First-principles data

We ran LAK on r²SCAN geometries on an In atom (bonded to 6 O; 2.73 Å from the defect) at interstitial H (charge -1; as a hydroxyl; nearest metals Zn at 2.7 Å, In at 2.7 Å, Ga at 3.0 Å, Ga at 3.1 Å and In at 3.2 Å) in amorphous InGaZnO4 of low density (5.24 g/cm³) (remark: such values missed their lab check, which had only other elements; a learned potential made the glass; metals trap two of the electrons, and in HSE06 such forms are almost never as stable as charge +1; includes a lasting rearrangement of the glass) and found that its ¹¹⁵In NMR quadrupolar coupling parameter C_Q is 289 MHz.